a 4-layer stack of InSe in AbbA BccB AbbA BccB stacking (planes listed from the bottom, A/B/C for anions, doped via symmetric top and back gates, Fermi-Dirac smearing of 300 K, atomic coordinates frozen) was studied in rev-vdW-DF2 with spin-orbit coupling (remark: not checked against measurements), where its share of the doped holes in layer 1 from the bottom at p2D = 3×10¹³ cm⁻² equals 0.20, its share of the doped holes in layer 2 from the bottom at p2D = 3×10¹³ cm⁻² equals 0.30, its share of the doped holes in layer 3 from the bottom at p2D = 3×10¹³ cm⁻² equals 0.30, its share of the doped holes in layer 4 from the bottom at p2D = 3×10¹³ cm⁻² equals 0.20, its share of the doped holes in layer 1 from the bottom at p2D = 1×10¹³ cm⁻² equals 0.17 and its share of the doped holes in layer 2 from the bottom at p2D = 1×10¹³ cm⁻² equals 0.32.
Within r2SCAN meta-GGA, N on O's site in HfO2 [Pca21] (in its lowest form at each charge) (remark: not checked against measurements) is found to have a relaxation volume at charge -1, Fermi level at the top of the valence band of 2.8 Å³, a V_rel (q = -1, EF = CBM) of 1.0 Å³, a slope of defect formation energy vs. (001) biaxial tensile strain, charge state -1, Fermi level at VBM of -33 meV/% and a formation energy strain slope, uniaxial tension ∥ [100], q = -1, EF − E_VBM = 0 of 14 meV/%.
polar orthorhombic (Pca21) ZrO2 with Ga on 6.25% of the cation sites and Nb on 6.25% of the cation sites (stress-free, one quasi-random Zr28Ga2Nb2O64 cell, uniform polarization reversal with the polar and spacer layers swapping roles) was studied in r2SCAN meta-GGA (remark: not checked against measurements; another path to the same state is lower), where its energy barrier to polarisation reversal, ΔEb equals 44.0 meV per formula unit.
Within r²SCAN-D4/SMD//B3LYP-D4 with 12 explicit outer waters, the aqueous-phase ligand exchange [Ga(HO2)2(H2O)4]⁺ + HO2⁻ → [Ga(HO2)3(H2O)2] + 2 H2O (ligand, in any protonation state: peroxide) (remark: the same calculation in ωB97M-V/SMD missed its lab check; the method's mean absolute error on like measurements is 1.9 log units) is found to have a log₁₀ K_bind (25 °C) of 0.8.
Silicon diffusing by the vacancy mechanism in copper (Cu) [Fm-3m] (occupying the Cu lattice site, associated with a missing Cu atom) was studied in optB86b-vdW on r²SCAN geometries (remark: not checked against measurements), where its 3D migration barrier equals 0.63 eV, its E_saddle,max (solute hops) − E_min (solute–vacancy pair) equals 0.63 eV and its Eb(solute–vacancy), with Eb > 0 for attraction equals 0.13 eV.
Within HSE06 on r²SCAN+rVV10 geometries, sphalerite-type Al0.67Sc0.33N with B occupying 2.08% of the cation sublattice (zero stress, one Al31Sc16BN48 special quasirandom structure (SQS)) (remark: this method missed its lab check) is found to have a calculated band-gap energy (counting any defect levels) of 3.88 eV.
Within ωB97M-V//r²SCAN+rVV10, iPrOH adsorbed on bare α-Al2O3(0001) (associative (non-dissociative) adsorption at 0.73 nm⁻²) is found to have an E_ads (negative for stable adsorption) of -1.84 eV.
Within scalar-relativistic r²SCAN, the Ti + Sr system (two neutral atoms in free space) (lowest potential curve found, separated-atom asymptote set to zero) (remark: not checked against measurements; r2SCAN's free Ti atom has a configuration that isn't the lowest in CCSD(T)) is found to have an E_int at R = 2.6 Å of -0.308 eV.
the gas-phase reaction Ru(vtms)(CO)4 → Ru(vtms)(CO)3 + CO (vtms: vinyltrimethylsilane) was studied in CCSD(T)//PBE0-D3(BJ), where its bond dissociation enthalpy at 298 K equals 118.2 kJ/mol.
Within rev-vdW-DF2, the reaction Al(N(CH3)2)I2* → AlI2* + N(CH3)2* on Al-terminated θ-CuAl2(001) is found to have an Al-N bond length in the transition state (breaking bond) of 3.10 Å, an imaginary frequency of the transition state (magnitude, rigid slab) of 81 cm⁻¹, a Q_ads^TS (Bader, net) of -1.18 e and a ZPE difference between transition state and initial state of -0.06 eV.
Within PBE0-D3(BJ)//ωB97X-D3(BJ), the gas-phase dissociative electron attachment e⁻ + Rh(acac)(C2H4)2 → Rh(acac)(C2H4)⁻ + C2H4 (acac: acetylacetonato) (remark: not checked against measurements) is found to have a thermodynamic threshold (T = 0 K) of 0.75 eV.
Ga-doped ZnO (P63mc, 6.25% of Zn sites substituted, 2.6×10²¹ cm⁻³) (periodic charge-neutral doping, pristine r2SCAN lattice constants, SOC not included) was studied in HSE06 on r²SCAN geometries (remark: not checked against measurements), where its change in VBM energy due to doping, with the host atom cores as reference equals -0.046 eV, its valence-band-edge spectral weight after doping equals 82 %, its VBM weight on Ga equals 0.1 %, its ΔEC on doping (host-core aligned) equals -0.450 eV, its spectral weight retained by the conduction band edge equals 97 % and its Ga share of the CB edge equals 6.0 %.
Within ωB97M-V//ωB97X-D3(BJ), the gas-phase dissociative ionization e⁻ + AlMe3 → AlMe2 + CH3⁺ + 2 e⁻ (remark: not checked against measurements) is found to have a thermodynamic threshold (T = 0 K) of 13.36 eV.
Within rev-vdW-DF2//r²SCAN+rVV10, the reaction H* + H* → H2(g) (recombinative desorption) at neighbouring atoms of two dimers in one row (Si-H and Si-H) on H-covered Si(001)-2×1, with one C atom just under the site (2.36 nm² cell) (remark: not checked against measurements) is found to have a reaction energy ΔEr to the isolated products of 2.28 eV, an E_rxn, adsorbed final state, no desorption of 2.20 eV and a desorption energy of the gaseous product of 0.08 eV.
H interstitial near the amorphous HfO2/amorphous SiO2 interface (on the a-HfO2 side, 4.0 Å from interface 2, bonds: 1 O at charge +1, 3 Hf at charge -1) was studied in HSE06 hybrid DFT (remark: one site in one model; a metastable level; the H stays a proton, with its electrons on the stack's own atoms; not converged with the cell's size; its depth differs with its charge; this method missed its lab check; includes rebonding), where its optical (vertical) transition level ε_opt(-1→0) with respect to the valence band maximum of amorphous HfO2 equals 0.33 eV, its relaxation energy after the vertical transition from charge -1 to 0 equals 2.69 eV and its total mass-weighted displacement, 0/-1 equals 11.0 amu^½ Å.
Within r2SCAN meta-GGA, substitutional N at the O site in amorphous InGaZnO4 (at an O site originally bonded to Ga at 1.88 Å, Zn at 2.06 Å, Ga at 2.15 Å, In at 2.18 Å, Fermi level at the conduction band minimum, against ½N2 and ½O2) (remark: a learned potential made the glass; not checked against measurements, and a related check on crystals missed; one site in one model; may include the glass's own relaxation) is found to have an E_form, charge state -1 of 3.85 eV.
Within r²SCAN+rVV10, layered hexagonal (held flat) GaN with Zn on 12.5% of the cation sites and Hf on 12.5% of the cation sites (stress-free, one quasi-random Ga36Zn6Hf6N48 cell) (remark: not checked against measurements) is found to have a cell length a of 3.365 Å and a unit-cell parameter c of 4.703 Å.
Within PBE0-D3(BJ)/SMD//B3LYP-D4, the oxidation of the Ge–Te bond in the GeTe cluster model GeH2(OH)-TeGeH3 by H2O2 in aqueous solution (3 additional explicit water molecules, 1 M etchant, stepwise oxidation) (remark: this method missed its lab check; the change with temperature is unreliable; B3LYP-D4 and ωB97M-V disagree, so the saddle may be misplaced) is found to have a log10 of the reaction rate per bond in 1/s from the Eyring equation at 80 °C with 1 M etchant of -2.4.
Within ωB97M-V//ωB97X-D3(BJ), the gas-phase ion-pair formation e⁻ + AlMe3(PH3) → AlMe2(PH3)⁺ + CH3⁻ + e⁻ (remark: not checked against measurements) is found to have a thermodynamic threshold (T = 0 K) of 8.71 eV.
Within PBEsol (partly with r²SCAN force constants) + T-matrix and Boltzmann transport, a magnesium dopant on a beryllium site in wurtzite beryllium oxide [P6_3mc] (defects of charge -2 at 1×10²⁰ cm⁻³, no scattering by free electrons or holes, mean over crystal directions) (remark: the same calculation in r2SCAN missed its lab check on dopants that give free carriers) is found to have a lattice thermal conductivity at 300 K with defect scattering from the mass difference only of 259 W m-1 K-1.
Within PBEsol ΔSCF on r²SCAN+rVV10 geometries, a C atom (bonded to 3 C and Ru) of intact adsorbed Ru(EtCp)2 on bare RuAl(110) (coverage 1.00 per nm²) (remark: not checked against measurements; partly dissociated, with a bond stretched by over 18%; at best metastable, as a reacted form is lower) is found to have a core-level C 1s binding-energy shift (relative to C bonded to 3 C and Ru in gaseous Ru(EtCp)2, after adding the adsorbate-free surface's work function) of -0.57 eV.
the gas-phase dissociative ionization e⁻ + InMe(PH3) → InMe + PH3⁺ + 2 e⁻ was studied in B2GP-PLYP-D3(BJ)//ωB97X-D3(BJ) (remark: not checked against measurements), where its thermodynamic threshold (T = 0 K) equals 9.86 eV.
(2,4-dimethylpentadienyl)(ethylcyclopentadienyl)ruthenium adsorbed on a full inhibitor layer of aniline (bound by aniline → C6H6N* + ½ H2; 1.9 per nm²) on pristine Ru(0001) (1.57 nm² supercell) was studied in transition-state theory on optB88-vdW//r²SCAN+rVV10 (remark: not checked against measurements; with estimated vibrations), where its Ea(molecular desorption, 250 °C) in the Arrhenius rate law equals 1.03 eV, its log10 of the molecular desorption rate constant in s⁻¹ at 150 °C equals 6.6, its log10 of the molecular desorption rate constant in s⁻¹ at 250 °C equals 9.0 and its log10 of the molecular desorption rate constant in s⁻¹ at 350 °C equals 10.6.
Within ωB97M-V//PBE0-D3(BJ), the gas-phase reaction TeH(OtBu) → TeH(OH) + Me2C=CH2 (remark: not checked against measurements) is found to have a reaction enthalpy ΔHr at T = 298 K of 66.4 kJ/mol, a reaction free energy at 298 K and 1 bar of 14 kJ/mol, a reaction free energy at 500 K and 1 bar of -22 kJ/mol and a reaction free energy at 700 K and 1 bar of -57 kJ/mol.